First-principles data

At the r2SCAN+rVV10 level, a surface Ta atom (bonded to H and 10 Ta, and to Si of the adsorbate; 0.1 Å above the adsorbate-free surface's top heavy atom; Ta-Ta 2.82 to 3.37 Å, Ta-adsorbate Si 2.84 Å) beside reacted SiH3(NiPr2) (split into C6H14NSi (on Ta) and 3 × H (on Ta)) on bare Ta(110) (coverage 0.81 per nm²) (remark: other products may be lower) shows a r(Ta-H) of 2.05 Å.
At the r2SCAN+rVV10 level, a surface Ta atom (bonded to H and 5 N; 0.6 Å below the adsorbate-free surface's top heavy atom; one of 3 alike) beside intact adsorbed Si2H6 on uncovered, distorted (100) face of TaN in its cubic phase (adsorption density 0.65 nm⁻²) (remark: the thin slab distorts; the surface is metastable, as it has a lower form; at best metastable, as a reacted form is lower) shows a r(Ta-H) of 1.99 Å, a shortest Ta–N bond length of 2.15 Å and a Ta-N bond length (max) of 2.37 Å.